Within r²SCAN, Ba5YO6 in C2/m is found to have a photon-energy span of the optically clear window above the lowest-lying plasmon mode of 2.82 eV, a spectral width of the hyperbolic region of 0.00 eV, a chroma C* of 16, a L* of 24, an a* (redness/greenness) of -2 and a b* component in CIE L*a*b* color space of -16. Within r²SCAN, Ti4O3N in Pm-3m is found to have a photon-energy span of the optically clear window above the lowest-lying plasmon mode of 0.72 eV, a spectral width of the hyperbolic region of 0.00 eV, a chroma C* of 4, a L* of 92.7, an a* (redness/greenness) of -2 and a b* component in CIE L*a*b* color space of 3.